Simulation summary

| Formula | Space group | System | Method | Remark | Aluminum-27 A-tensor principal value closest to zero [MHz] | Intermediate-magnitude principal value of the ²⁷Al hyperfine tensor [MHz] | Largest-magnitude principal value of the ²⁷Al hyperfine tensor [MHz] |
|---|---|---|---|---|---|---|---|
| Si2N2O | Cmc21 | Al on Si's site next to O on N's site, charge -1, spin 1/2, about C1 symmetry, nucleus: Al with 2 O at 1.71 to 1.74 Å and 2 N at 1.83 to 1.84 Å, part of the defect, 3.65 Å from the atom with the most spin | HSE | this charge is never the stable one; the isotropic part lacks core polarization | -0.32 | 0.38 | -0.39 |
| theta-Al2O3 | C2/m | N on O's site next to a vacancy of Al, charge +3, spin 1/2, on the Al site with 4 O at a mean 1.77 Å and the O site with 3 Al at a mean 1.83 Å, about Cs symmetry, nucleus: Al with 6 O at 1.82 to 2.17 Å, 3.08 Å from the atom with the most spin | HSE | the isotropic part lacks core polarization | 3.51 | 3.66 | 6.91 |
| AlN | - | Sb-for-N substitution, charge +2, spin 1, about Cs symmetry, nucleus: Al with 4 N at 1.87 to 2.04 Å, 1 Sb at 2.56 Å and 3 Al at 2.57 to 2.58 Å, 2.56 Å from the atom with the most spin | HSE | the isotropic part lacks core polarization | -13.6 | -21.8 | -22.3 |